Simulation summary

Si migration along the Si⁰–Si²⁺–O path at the Si(001)/SiO₂ interface (model A, entry 4, Si–Si = 2.37 Å, ∠Si–O–Si = 126°) by PET-MAD (a learned potential) -> formation energy referenced to the atom in crystalline Si 4.37 eV, hopping barrier 0.0437 eV
Ge hopping along Si¹⁺-Ge(for Si²⁺)-O at a Si(110)/SiO2 interface, model D (entry 71: Si-Si 2.49 Å, Si-O-Si 163°) by PET-MAD (a learned potential) -> formation energy referenced to the atom in crystalline Si 3.06 eV, ΔE of the hop -1.17 eV